Calculated properties

## CdHf4C2As in P-6m2
SCAN results
calculated energy gap: 0.00 eV

## In2Pd2Au7 in C2/m
r2SCAN results
E_f: -0.08 eV atom⁻¹

## SrPdAl3 in I4mm
PET-OMat-S (machine-learned potential) results
Hill shear modulus: 30.73 GPa
Young's modulus E in the Hill approximation: 79.98 GPa
elastic tensor component C11: 102.7 GPa
elastic tensor component C12: 37.89 GPa
elastic tensor component C13: 55.12 GPa
elastic tensor component C33: 105.9 GPa

## Ag4SiGeS6 in Cm, under 4 GPa pressure
PBEsol results
electron effective mass m*: 0.22 m_e